Simulation summary

Q: What does PET-MAD-S 1.6 (machine-learned potential) give for Au substituting for Si in β-MoSi2 (P6222) (1 in 18)?
A: The ΔE_sub is 1.70 eV.